formula & system & method & result \\
\hline
aluminum–nickel neutral-atom pair in isolation & μ < 0 if Ni is δ−, lowest-energy electronic solution found & scalar-relativistic r²SCAN & net electric dipole at a pair distance of 0.2 Å -5.20 D; net electric dipole at a pair distance of 0.25 Å -2.73 D; net electric dipole at a pair distance of 0.3 Å -2.57 D; net electric dipole at a pair distance of 0.35 Å -2.25 D; net electric dipole at a pair distance of 0.4 Å -0.48 D; net electric dipole at a pair distance of 0.45 Å 0.26 D \\
gaseous CH2 & - & PBE0-D3(BJ) & μ 0.60 D; HOMO energy level -7.19 eV; computed ΔE_HOMO-LUMO 5.27 eV; zero-point vibrational energy 45.4 kJ/mol; standard molar entropy at 298 K 195 J/(mol K); wavenumber of the strongest IR-active mode in the harmonic approximation 1053 1/cm \\